First-principles data

[r²SCAN+rVV10] H-terminated Si(110) except at the reaction site, reaction BH3(g) → BH2* + H* (dissociative adsorption) at two bonded surface atoms (bare Ge and bare Ge), slab model with a 1.25 nm² lateral cell: B-Ge bond length of the newly formed bond in the product = 1.99 angstrom, H-Ge bond length of the newly formed bond in the product = 1.54 angstrom